{"formula": "Ca1 Pb1 S1 Se1", "sg": "No. 160", "xc": "PET-OMAD-S (machine-learned potential)", "modulus of rigidity (Hill average) [GPa]": 27.86, "Young's modulus (Voigt–Reuss–Hill average) [GPa]": 70.73, "elastic modulus C11 [GPa]": 82.43, "elastic modulus C12 [GPa]": 26.02, "elastic modulus C13 [GPa]": 40.84, "elastic modulus C33 [GPa]": 81.35}
{"formula": "Br1 I1 S2 V1", "sg": "No. 2", "xc": "MACE-MPA-0+D3(BJ) (machine-learned potential)", "remark": "doubtful: it relaxed to a cell whose proportions differ from the given one's by over 8%", "modulus of rigidity (Hill average) [GPa]": 12.05, "Young's modulus (Voigt–Reuss–Hill average) [GPa]": 31.06, "Poisson's ratio (Hill)": 0.289}
{"formula": "Cl6 Cs1 Sn1 Tl1", "sg": "No. 149", "xc": "GGA-PBEsol", "modulus of rigidity (Hill average) [GPa]": 2.46, "Young's modulus (Voigt–Reuss–Hill average) [GPa]": 6.91, "elastic modulus C11 [GPa]": 19.96, "elastic modulus C12 [GPa]": 16.92, "elastic modulus C13 [GPa]": 9.15}
{"formula": "Al2 Bi3 In1", "sg": "No. 44", "xc": "PET-OMat-S (machine-learned potential)", "modulus of rigidity (Hill average) [GPa]": 18.29, "Young's modulus (Voigt–Reuss–Hill average) [GPa]": 46.77, "Poisson's ratio (Hill)": 0.279, "longitudinal acoustic velocity (polycrystalline average) [km s⁻¹]": 3.109, "vt (polycrystal) [km s⁻¹]": 1.721, "θD^el [K]": 173.4}
{"formula": "TaNbWC2", "sg": "P2/m", "xc": "PET-MAD-S 1.6 (machine-learned potential)", "modulus of rigidity (Hill average) [GPa]": 136.1, "Young's modulus (Voigt–Reuss–Hill average) [GPa]": 348.4, "ω_max(Γ) of the simulation cell [cm^-1]": 653.2, "energy relative to the composition-weighted average of TaNb2C2 and TaW2C2 in their R-3m forms [meV atom⁻¹]": -7.597, "Poisson's ratio (Hill)": 0.280, "longitudinal acoustic velocity (polycrystalline average) [km s⁻¹]": 5.867}
{"formula": "MgScTi2N", "sg": "P4/mmm", "xc": "PET-MAD-S 1.6 (machine-learned potential)", "modulus of rigidity (Hill average) [GPa]": 59.60, "Young's modulus (Voigt–Reuss–Hill average) [GPa]": 152.7, "elastic modulus C11 [GPa]": 192.0, "elastic modulus C12 [GPa]": 109.6, "elastic modulus C13 [GPa]": 72.02, "elastic modulus C33 [GPa]": 164.6}
{"formula": "As1 O4 Rb3", "sg": "No. 173", "xc": "r2SCAN meta-GGA", "modulus of rigidity (Hill average) [GPa]": 2.84, "Young's modulus (Voigt–Reuss–Hill average) [GPa]": 7.67, "elastic modulus C11 [GPa]": 8.93, "elastic modulus C12 [GPa]": 6.57, "elastic modulus C13 [GPa]": 9.08}
{"formula": "ordered HgS0.2Se0.4Te0.4", "sg": "No. 160", "xc": "GGA-PBEsol", "modulus of rigidity (Hill average) [GPa]": 13.57, "Young's modulus (Voigt–Reuss–Hill average) [GPa]": 37.16, "elastic modulus C11 [GPa]": 69.82, "elastic modulus C12 [GPa]": 37.75, "elastic modulus C13 [GPa]": 33.45, "elastic modulus C33 [GPa]": 78.28}
{"formula": "CdHg4Zn3S8", "sg": "P3m1", "xc": "Stillinger-Weber (force field)", "modulus of rigidity (Hill average) [GPa]": 29.48, "Young's modulus (Voigt–Reuss–Hill average) [GPa]": 78.84, "elastic modulus C11 [GPa]": 125.7, "elastic modulus C12 [GPa]": 60.70, "elastic modulus C13 [GPa]": 57.04, "elastic modulus C33 [GPa]": 125.7}
{"formula": "Pd3 Pt1 Sc4 Zn2", "sg": "No. 8", "xc": "MACE-MPA-0 (machine-learned potential)", "modulus of rigidity (Hill average) [GPa]": 27.26, "Young's modulus (Voigt–Reuss–Hill average) [GPa]": 74.62, "ω_max(Γ) of the simulation cell [cm^-1]": 234.5, "energy relative to the composition-weighted average of Sc2Pd2Zn and Sc2Pt2Zn in their Immm forms [meV atom⁻¹]": -5.18, "Poisson's ratio (Hill)": 0.369, "longitudinal acoustic velocity (polycrystalline average) [km s⁻¹]": 4.200}
{"formula": "As1 Cu1 In2 Te2", "sg": "No. 119", "xc": "GGA-PBEsol", "modulus of rigidity (Hill average) [GPa]": 22.29, "Young's modulus (Voigt–Reuss–Hill average) [GPa]": 58.56, "elastic modulus C11 [GPa]": 86.70, "elastic modulus C12 [GPa]": 27.52, "elastic modulus C13 [GPa]": 42.80, "elastic modulus C33 [GPa]": 71.90}
{"formula": "Ba1 Cl3 Cs1", "sg": "No. 127", "xc": "PET-OMat-S+D3(BJ) (machine-learned potential)", "modulus of rigidity (Hill average) [GPa]": 6.98, "Young's modulus (Voigt–Reuss–Hill average) [GPa]": 18.52, "elastic modulus C11 [GPa]": 21.71, "elastic modulus C12 [GPa]": 16.13, "elastic modulus C13 [GPa]": 9.56, "elastic modulus C33 [GPa]": 52.32}